Crystal, Symmetry, Case, Method, Remark, Result
MgHfTiO5, Cmc21, +0.8% biaxial strain in the (001) plane, PBEsol, -, volume per atom 12.3 A^3/atom
CAtN, R3m, -, LDA, without LO-TO splitting, highest phonon wavenumber at q = 0 (without LO–TO splitting) 2194 cm⁻¹
O4Sr2Ta, "I4/mmm, no. 139", [100] axis strained uniaxially by +1.5%, r2SCAN, -, volume per atom 14.8 A^3/atom
Cu2Sn2Y, "P4/nmm, no. 129", +2% (001) biaxial strain, PBEsol, -, mean in-plane stress σ∥ (positive = tensile) 2.069 GPa